First-principles data

According to DFT-PBEsol, the band of the bend of OH bonded to Si (mixed with the antisymmetric Al-O stretch of OH bonded to Al; the lower in wavenumber of 2 such; one mode per cell) at the reacting site before the step Al-O-H* + Hf(NMe2)4 → Al-O-Hf(NMe2)3* + HNMe2 (earlier: AlMe3 monomer binds at O-H and loses Me as CH4, then H2O replaces the grafted group's Me with OH, releasing CH4 (twice)) on α-cristobalite SiO2(101) slab bearing 4.9 single silanols (≡Si-OH) per square nanometer of surface (1.6 nm² cell) (remark: not checked against measurements; less sure, as it couples to atoms that were held) has an IR intensity per cell from the dynamic dipole normal to the surface of 3.4 km/mol.